Calculated properties

According to HSE06 hybrid DFT, Be substituting for Ti (BeTi) in cubic strontium titanate (Pm-3m, #221) has a nearest-neighbour distance d_NN of Be (neighbour: O), charge +2 of 1.59 Å, an off-center displacement of Be (charge state +2) of 0.79 Å, a nearest-neighbour distance d_NN of Be (neighbour: O), charge -2 of 1.59 Å and an off-center displacement of Be (charge state -2) of 0.75 Å.

According to r2SCAN on HSE06 geometries, Be on Ga's site in β-Ga2O3 (C2/m) (charge 0, spin 1/2, on the Ga site with 4 O at a mean 1.84 Å, about Cs symmetry, nucleus: Ga with 6 O at 1.92 to 2.09 Å, 2.09 Å from the atom with the most spin, mean of 2 alike) (remark: the isotropic part lacks core polarization; in a test radical the isotropic part was over 25% off the all-electron value) has a ⁶⁹Ga isotropic hyperfine coupling of -51.9 MHz and an axial hyperfine coupling constant b of ⁶⁹Ga (with A∥ = a + 2b) of -1.17 MHz.

At the ωB97M-V/SMD//B3LYP-D4 level, the aqueous cleavage of the Si-Si bond of SiH(OSiH3)(SiH3)-SiH3 (a cluster model of silicon's native oxide) by water (helped by H3PO4) (1 M etchant, 3 more waters treated explicitly, associative channel) (remark: this method missed its lab check) shows a largest free energy barrier at 25 °C measured from the reactants or any preceding minimum of 122.6 kJ mol⁻¹, a per-bond log10 TST rate (rate in s⁻¹) for 1 M etchant at T = 25 °C of -8.7 and a base-10 logarithm of the second-order rate constant per bond in L/(mol·s) from the Eyring equation at 25 °C and infinite dilution of -8.7.

According to ωB97X-D3(BJ), the pre-reactive complex for the protonolysis reaction BCl2NH2 + NH3 → BCl(NH2)2 + HCl in the gas phase (singlet state) has a length of the B–Cl bond that is cleaved in the reaction of 1.86 Å, a Mayer bond order (MBO) of the B–Cl bond cleaved during the reaction of 1.14, a length of the H–N bond that is cleaved in the reaction of 1.02 Å, a Mayer bond order (MBO) of the H–N bond cleaved during the reaction of 0.95, a B–N distance (bond formed in the reaction) of 1.65 Å and a bond order (Mayer) of the B–N bond formed on going from reactants to products of 0.74.

At the ωB97M-V/SMD//B3LYP-D4 level, the second transition state in the aqueous oxidation of the Ge-Ge bond of Ge(GeH3)(OH)2-GeH3 (a cluster model of germanium) by H2SO5 (3 further explicit waters, etchant at 1 mol/L, its parts already together, multistep oxidation; at this point: 2 Ge-O bonds form, Ge-Ge breaks, O-O breaks and 2 H transfers) (remark: probably too high, as this functional overestimates saddles with a long O-O bond) shows a Ge–Ge(leaving group) Wiberg bond index of 0.66, an intrinsic atomic orbital partial charge on the central germanium atom of 1.00 e, an IAO charge q(Ge) of the leaving atom of 0.32 e and a Wiberg bond order (WBO) of the forming germanium–oxygen bond of 0.07.

At the HSE06 on r2SCAN geometries level, an O atom (bonded to 2 In and 1 Ga; to 3 In and 1 Ga without the defect; 2.47 Å from the defect) at interstitial H (charge -1; as H on metal; nearest metals In at 1.8 Å, Ga at 1.9 Å, Ga at 2.3 Å, In at 2.6 Å and Ga at 3.7 Å) in amorphous InGaZnO_x (In/Ga/Zn molar ratio 3/2/1) (remark: such values missed their lab check; a learned potential made the glass; usually not the lowest form at this charge; includes a lasting rearrangement of the glass) shows an electric quadrupole coupling constant C_Q of the O-17 nucleus of 4.29 MHz.

According to optB88-vdW//rev-vdW-DF2, the surface reaction CH3OH* → CH3O* + H* on the (110) face of molybdenum with 1.1 preadsorbed C6H5CH3 per nm² (periodic surface cell of 1.75 square nanometres) (remark: not checked against measurements) has a reaction energy for separately adsorbed reactants and products of -1.61 eV.

According to harmonic transition-state theory on r2SCAN+rVV10//rev-vdW-DF2, the reaction SiH3CH3* → SiH2CH3* + H* on Si-terminated PtSi(011) (axes b < a < c) precovered with 4.4 PF3 per nm² (periodic surface cell of 1.58 square nanometres) (remark: the same calculation in rev-vdW-DF2 missed its lab check on clean surfaces' barriers; the layer has a lower arrangement that the search missed; counts from the reactant's rearranged layer; the search may have missed a lower arrangement of the layer; any barrier to entering the layer is left out) has a log10 of the reactive uptake coefficient at 300 °C, excluding site blocking by the layer of -5.2.

According to r2SCAN on HSE06 geometries, the C–S complex (CSi–SO) in alpha-quartz silica (charge -1, spin 1/2, about C1 symmetry, nucleus: O with 1 C at 1.33 Å and 1 Si at 1.60 Å, 1.33 Å from the atom with the most spin) (remark: a lower, rearranged state exists) has a nuclear quadrupole coupling constant of ¹⁷O of -10.1 MHz and an atomic spin population (Voronoi partitioning) of 0.082 electrons.

At the optB88-vdW//rev-vdW-DF2 level, the reaction Si2Cl6* → 2 SiCl3* on Si-terminated IrSi(011) (axes b < a < c) precovered with 7.6 Cl per nm² (periodic surface cell of 1.57 square nanometres) (remark: the same calculation in rev-vdW-DF2 missed its lab check on clean surfaces' barriers; the layer rearranges into a higher form than its reference, and a lower one may exist; only an estimate, as no saddle converged) shows an E_a from the adsorbed reactant of 3.39 eV and a transition-state energy referenced to the vapor-phase reactant of 2.78 eV.

According to DD-RSH-CAM, an interstitial Co atom (Co_i) in ordered In0.25Al0.75As (P-43m, #215) (ordered alloy) (remark: a lower state may be missing; this method missed its lab check on levels) has a ZPL of the conduction-band-to-defect transition (initial charge state +2) of 1.28 eV, a lattice relaxation energy for electron capture by the +2 charge state of 0.44 eV, an emission maximum assuming radiative electron capture by a center of charge +2 of 0.85 eV and a FWHM at room temperature of the luminescence from electron capture by a centre of charge +2 of 0.36 eV.

At the optB86b-vdW on r2SCAN geometries level, Cu migration by the vacancy mechanism in Al (Fm-3m) (on Al's site, paired with a vacancy of Al) (remark: the same calculation in r2SCAN missed its lab check on differences between solutes) shows an activation energy of diffusion with equilibrium vacancies of 1.08 eV and a Q at fixed vacancy concentration of 0.56 eV.

At the r2SCAN meta-GGA level, a single O vacancy near where noncrystalline Al2O3 meets the (11-20) face of ZnO (1.7 Å into the amorphous Al2O3 from interface 1, total charge +2, reaction: H in the O vacancy + H on a nearby anion → the vacancy + H2) (remark: one path at one site in one model; not checked against measurements) shows an activation energy of the forward reaction of 0.32 eV, a reverse barrier of 0.45 eV and an E_FS − E_IS of -0.13 eV.

At the HSE06 hybrid DFT level, model 2 of the a-SiO2/a-InGaZnO4 interface with a nearby O vacancy and added S (d_int = 0.4 Å (in a-SiO2, from interface #1)) (remark: one site in one model; a metastable level; the defect moves or rebonds away from this site; includes a wider rearrangement of the stack; this method missed its lab check) shows a thermodynamic charge-state transition energy (+2/+1) measured from the valence band top of amorphous InGaZnO4 of 1.68 eV.

At the r2SCAN meta-GGA level, an O atom (bonded to 2 Ga and 1 Zn; 3.70 Å from the defect) at interstitial H (charge -1; as a hydroxyl; nearest metals Ga at 2.5 Å, Zn at 2.6 Å, Zn at 2.7 Å, Zn at 2.8 Å and Ga at 2.8 Å) in amorphous Ga-Zn oxide (Ga:Zn = 1:2) (remark: not checked against measurements; a learned potential made the glass; metals trap two of the electrons, and in HSE06 such forms are almost never as stable as charge +1; without the cell's charged background, about 0.2 eV higher per unit of positive charge; with the core hole its sign may differ) shows an initial-state oxygen 1s core-electron binding energy minus its mean value in the film without defects of 0.00 eV and an O 1s binding energy shift without final-state effects, relative to the same atom in the absence of the defect of 0.20 eV.

According to r2SCAN on HSE06 geometries, the Al–F complex (AlHf–FO) in ferroelectric orthorhombic hafnium oxide (charge -1, spin 1/2, on the O site with 3 Hf at a mean 2.10 Å, about C1 symmetry, nucleus: Hf with 7 O at 2.04 to 2.27 Å, 5.94 Å from the atom with the most spin) (remark: this charge is never the stable one; the electron may be partly the host's own) has an atomic spin population (Voronoi partitioning) of 0.004 electrons.